Task: estimate the r²SCAN+rVV10 result for the reaction Si-O + NH3 → Si-NH2 + H-O of one molecule with one Si-O bond in porous organosilicate glass (SiCOH) with a CH3:Si ratio of 2:3 (Si27C18O45H54 model) (at one 1.62 Å bond picked as typical, with the attacked Si bonded to 3 O and 1 C, and the leaving O to 2 Si at an angle of 152° to the bond, in the product) (remark: the glass is a bond-switching model).
Answer: Bader charge of the attacked Si 3.12 e, Bader charge of the leaving O -1.49 e, Bader charge of the molecule's N -1.58 e and Bader charge of the transferred H 0.64 e

Q: What does r²SCAN+rVV10 give for the reaction Si-C + CH3OH → Si-OCH3 + H-C of one molecule with one Si-C bond in hydrogenated amorphous silicon carbonitride (SiCN:H) with 39% H (modelled as Si36N22C28H54) (at one 1.96 Å bond picked for a low transition state, with the attacked Si bonded to 1 N and 3 C, and the leaving C to 1 H and 3 Si at angles of 102°, 111° and 121° to the bond, with the molecule beside it, before it reacts) (remark: the glass is a bond-switching model)?
A: The Bader charge of the attacked Si is 2.80 e, the Bader charge of the leaving C is -2.05 e, the Bader charge of the molecule's O is -1.18 e and the Bader charge of the transferred H is 0.60 e.